Compound; Space group; Theory; Remark; Result
Sn2OBr2; C2/m; DFT-r2SCAN; -; hole mass (harmonic mean over directions) 0.736 m_e
GePtS3Se; C2/m, #12; DFT-PBEsol; -; "hole mass (harmonic mean over directions) 0.513 m_e; shear modulus (Hill average) 34.56 GPa; Young's modulus (Hill average) 85.54 GPa; Poisson's ratio (Hill average) 0.237; longitudinal speed of sound in a polycrystal 4.079 km/s"
Ga3AlBAs5; Imm2, #44; TASK; -; hole mass (harmonic mean over directions) 0.192 m_e
InZnF3 (indium zinc fluoride); Pm-3m, #221; mBJ; -; hole mass (harmonic mean over directions) 1.661 m_e
AgTl2GaF6 (silver thallium gallium fluoride); P-3m1, #164; DFT-r2SCAN; doubtful; hole mass (harmonic mean over directions) 8.955 m_e
Ti2Si3C5; I-4m2, #119; DFT-PBEsol; doubtful: the gap is so narrow that the bands may be inverted; hole mass (harmonic mean over directions) 0.678 m_e
PbB2ZrS3O3; P1; DFT (LDA); -; "hole mass (harmonic mean over directions) 1.173 m_e; energy of mixing from PbB2ZrO6 and PbB2ZrS6 in the R-3 structure -11.00 meV/atom"
BaTiWO6 (barium titanium tungsten oxide); P312, #149; DFT (LDA); -; hole mass (harmonic mean over directions) 1.068 m_e
RbHgBiF6 (rubidium mercury bismuth fluoride); P312, #149; r2SCAN+D3(BJ); doubtful; hole mass (harmonic mean over directions) 5.111 m_e
AlWN3 (aluminum tungsten nitride); P2_1/m, #11; MS0; -; hole mass (harmonic mean over directions) 1.085 m_e
TiSiO4; F-43m, #216; DFT-r2SCAN; doubtful; hole mass (harmonic mean over directions) 1.649 m_e
ZrSi2O6; C2/m; OFR2; doubtful; hole mass (harmonic mean over directions) 1.433 m_e
Ba4AsSe2Cl; P2/m; DFT (LDA); -; hole mass (harmonic mean over directions) 0.361 m_e
Al3P2As; Cm, #8; DFT-r2SCAN; -; hole mass (harmonic mean over directions) 0.328 m_e
K6AgAuO2 (potassium silver gold oxide); P-6m2, #187; DFT-PBEsol; doubtful; hole mass (harmonic mean over directions) 3.370 m_e
TiSnTe4 (titanium tin telluride); I-4, #82; DFT-r2SCAN; doubtful: the gap is so narrow that the bands may be inverted; hole mass (harmonic mean over directions) 0.432 m_e